Calculated properties

[vdW-DF-cx] NaAlSi (P4/nmm), +2% biaxial strain in the (001) plane (remark: without LO-TO splitting): maximum zone-center phonon frequency (no LO-TO splitting) = 382 1/cm
[HSE] ZrRuCoGa (F-43m) (remark: without LO-TO splitting): maximum zone-center phonon frequency (no LO-TO splitting) = 240 1/cm
[PET-MAD-S 1.6 (machine-learned potential)] Co2OS (I-42d) (remark: not the ground state; doubtful: it relaxed to a cell whose proportions differ from the given one's by over 8%; without LO-TO splitting): maximum zone-center phonon frequency (no LO-TO splitting) = 522 1/cm
[GGA-PBEsol] Pt6InSb (P4/mmm) (remark: without LO-TO splitting): maximum zone-center phonon frequency (no LO-TO splitting) = 177 1/cm
[MACE-MPA-0 (machine-learned potential)] CuAlSiTe4 (I-4) (remark: without LO-TO splitting): maximum zone-center phonon frequency (no LO-TO splitting) = 330 1/cm
[GGA-PBEsol] Rb4ZrTiAs4 (I222) (remark: without LO-TO splitting): maximum zone-center phonon frequency (no LO-TO splitting) = 334 1/cm
[GGA-PBEsol] Pt2Al3 (P-3m1), +2.4% uniaxial strain along [0001], other dimensions held (remark: without LO-TO splitting): maximum zone-center phonon frequency (no LO-TO splitting) = 327 1/cm
[GFN1-xTB (tight binding)] TaPd8 (I4/mmm) (remark: without LO-TO splitting): maximum zone-center phonon frequency (no LO-TO splitting) = 194 1/cm